With DD-PBE0 on HSE06 geometries, we obtain for Mn on La's site in hexagonal La2O3 in P-3m1 (charge -1, spin 5/2, about C3v symmetry, nucleus: O with 1 Mn at 2.08 Å and 3 La at 2.41 to 2.48 Å, 2.08 Å from the atom with the most spin, mean of 3 alike) an isotropic hyperfine parameter a for ¹⁷O of -4.10 MHz, an A_dip(¹⁷O) (A∥ = A_iso + 2A_dip) of 0.41 MHz, a ¹⁷O nuclear quadrupole coupling e²Qq/h of -1.55 MHz and an atomic spin population (Voronoi partitioning) of 0.066 electrons.

With PBE0-D3(BJ) on r2SCAN+rVV10 geometries, we obtain for the reaction Hf-O + NH3 → Hf-NH2 + H-O of one molecule with one Hf-O bond in amorphous HfAl2O5 (at one 2.12 Å bond picked as typical, with the attacked Hf bonded to 6 O, and the leaving O to 2 Al and 1 Hf at angles of 117° and 132° to the bond) (remark: the same calculation in r2SCAN+rVV10 missed its lab check on reaction energies; a learned potential made the glass; other bonds change too; the search is unsure in glasses with a metal; the attacked bond doesn't fully break) a reaction energy ΔE referenced to the isolated molecule and the bare glass, negative if favorable of 1.76 eV.

With GGA-PBEsol, we obtain for a 2-atom Sn cluster on θ-TaN(0001), with a full layer of NH in the places of the next N (lowest heaped or upright form) (remark: an idealized termination) a shortest intracluster Sn–Sn distance of 2.81 Å, a distance to the nearest surface N atom of 2.15 Å, a sum of the Bader charges of the cluster atoms of 0.98 e, a cluster net spin magnetic moment from Hirshfeld analysis of 1.9 μ_B and a binding energy of the cluster to the surface, relative to the free cluster in the same frozen geometry (positive if bound) of 1.28 eV.

With HSE06 + one-dimensional multiphonon theory, we obtain for a scandium-on-tin substitution (Sc_Sn) in tetragonal rutile SnO2 (net spin 1 μB at charge 0 and 0 μB at charge -1) (remark: the carrier changes its orbital on the way; from an extrapolated curve; near or past the s-wave limit, so it only shows fast capture; such values missed their lab check badly, and real capture can be far faster) a hole trapping cross-section at 300 K, direct multiphonon mechanism, trap charge -1 before capture of 2.5e-13 cm², a hole trapping cross-section at 150 K, direct multiphonon mechanism, trap charge -1 before capture of 3e-13 cm², a hole trapping cross-section at 450 K, direct multiphonon mechanism, trap charge -1 before capture of 2.3e-13 cm², a nonradiative hole capture coefficient at 300 K, direct multiphonon emission, for a centre initially in charge state -1 of 2.5e-06 cm³/s and an Ea of the hole-capture cross-section σp(T) around 300 K (initial charge state q = -1) of 0.00 eV.

With r²SCAN, we obtain for one N atom replacing one O atom in amorphous Ga-Zn oxide (Ga:Zn atomic ratio 2:1) (Fermi level at the conduction band minimum, against ½N2 and ½O2) (remark: a learned potential made the glass; not checked against measurements, and a related check on crystals missed) a site-to-site variation (standard deviation) of ΔHf for the defect with charge +1 of 0.34 eV and a site-to-site variation (standard deviation) of ΔHf for the defect with charge -1 of 0.32 eV.

With r2SCAN+rVV10//rev-vdW-DF2, we obtain for the reaction RhCl3* → RhCl2* + Cl* on Si-terminated MnP-type RhSi(011) (axes b < a < c) precovered with 7.6 CH3 per nm² (1.58 nm² cell) (remark: the same calculation in rev-vdW-DF2 missed its lab check on clean surfaces' barriers; the layer rearranges into a higher form than its reference, and a lower one may exist; the search may have missed a lower arrangement of the layer) an activation energy from the adsorbed reactant of 0.42 eV, an Ea,app (from the gas-phase reactant) of -2.26 eV and a difference in gas-referenced transition-state energy between the covered and clean surfaces (covered − clean) of 2.25 eV.

With ωB97X-D3(BJ), we obtain for the protonolysis reaction Rh(NH2)2F4(g) + NH3(g) → Rh(NH2)3F3(g) + HF(g) (remark: spin-contaminated) a ΔSr(T = 298 K, P = 1 bar) of -0.1 J/(mol K) and a ZPE correction to ΔH_rxn of -2.6 kJ/mol.

With r2SCAN ΔSCF on r2SCAN+rVV10 geometries, we obtain for a Mo atom (in C12H31MoN4, which has no bond to the surface; bonded to 4 N) of reacted Mo(NtBu)2(NMe2)2 (turned into C12H31MoN4 (with H from the slab, with no bond to the surface)) on Ru(0001) surface with a monolayer of hydrogen adsorbed at fcc hollow sites (coverage 0.63 per nm²) (remark: its lab check passed, but had no case like this; its calibration, in a metal, may not carry over; other products may be lower; a charge-transfer final state, so the main line may lie higher; less sure for a transition metal in a compound) a Mo 3d5/2 core-level binding energy relative to EF (calibrated against one experimental peak) of 230.38 eV.

Calculations on solid C12H36AsClN2Si4 (SMILES C[Si](C)(C)N([As](Cl)N([Si](C)(C)C)[Si](C)(C)C)[Si](C)(C)C) (molecular crystal, space group Pbca, 8 formula units per primitive cell) with rev-vdW-DF2 yield a smallest intermolecular C–H separation of 2.89 Å.

Calculations on the gas-phase dissociative ionization e⁻ + Fe(CO)4(NMe3) → Fe(CO)4⁺ + NMe3 + 2 e⁻ with ωB97M-V//ωB97X-D3(BJ) (remark: not checked against measurements; far from the other functionals; the double hybrid and the other functionals disagree; a ground state's spin is unsure) yield a thermochemical onset at 0 K of 7.98 eV.

Calculations on a top La atom (originally bonded to 8 Cl) carrying 2 dmae (the surface has 2 Cl fewer; dmae = 2-dimethylaminoethoxide) on (10-10)-oriented LaCl3 surface (1.96 nm² cell) with r2SCAN+rVV10 yield a Bader atomic charge of La of 2.17 e, a summed ligand Bader charge of -1.30 e, a displacement of the La atom away from the surface of -0.13 Å, a shortest La–surface bond length of 2.87 Å and a number of bonds still linking the La atom to the surface of 6.

With HSE06, we obtain for a near-interface O_i at the GaN(0001)/Al2O3 interface (5.4 Å into the GaN from interface 2, the N face, (000-1), of GaN against Al2O3, bonded to 4 Ga at charge +2, bonded to 2 Ga + 1 N at charge 0) (remark: one site in one model; the defect moves or rebonds away from this site; this method missed its lab check) an isotropic N-14 hyperfine coupling constant of the atom with the largest spin density, charge state +1 of 28.0 MHz.

Calculations on zinc blende BeO doped with 16.7% Mg on the cation sites (stress-free, one quasi-random Be40Mg8O48 cell) with r2SCAN+rVV10 (remark: not checked against measurements) yield an energy relative to the wurtzite phase of 32.8 meV per formula unit.

Calculations on the etch step *GaF + *NH + HF(g) → *GaF-F + *NH-H (HF splitting its H-F bond over GaF and NH) on GaN(10-10), with one F on each top Ga and one H on each top N (0.99 nm² cell) with HSE06-D3(BJ)//r2SCAN+rVV10 (remark: not checked against measurements) yield a ΔE‡ relative to the adsorbed reactants of 1.87 eV, a ΔE‡ measured from the separated reactants of 1.33 eV and an Ea,rev of 0.39 eV.

With HSE06, we obtain for a defect pair of an oxygen-site vacancy and a lanthanum-on-hafnium substitution (V_O–La_Hf) in zircon-type HfSiO4 (charge 0, spin 1/2, about Cs symmetry, nucleus: O with 1 Si at 1.64 Å and 2 Hf at 2.11 to 2.32 Å, 3.29 Å from the atom with the most spin, mean of 2 alike) (remark: this charge is never the stable one) an isotropic hyperfine parameter a for ¹⁷O of -4.72 MHz, an A_dip(¹⁷O) (A∥ = A_iso + 2A_dip) of -1.82 MHz, an atomic spin population (Voronoi partitioning) of 0.021 electrons, a spin-up minus spin-down s occupation in the atom's PAW sphere of 0.001 electrons and a p-projected spin magnetization within the atom's PAW sphere of 0.007 electrons.

Calculations on a near-interfacial V_O center in the SiO2 (amorphous)/β-Ga2O3(-201) stack (2.9 Å into the β-Ga2O3 from interface 1, at a site bonded to 4 Ga, Fermi level at the VBM of β-Ga2O3, against O2 molecules) with HSE06 (remark: one site in one model; not converged with the cell's size; not checked against measurements) yield an E_f (q = +2) of -1.37 eV and an E_f (q = -2) of 12.07 eV.